First-principles data

crystal & symmetry & case & theory & distance between the Ba-F neighbours that the load stretches most (at 12.5% tensile strain) [Å] & distance between the Ba-F neighbours that the load stretches most (at 15% tensile strain) [Å] & distance between the Ba-F neighbours that the load stretches most (at 17.5% tensile strain) [Å] & distance between the Ba-F neighbours that the load stretches most (at 20% tensile strain) [Å] \\
\hline
barium fluoride & Fm$\bar{3}$m & fluorite-type structure, in tension along [111], other stresses relaxed & DFT-r2SCAN & 2.989 & 3.073 & 3.164 & 3.257 \\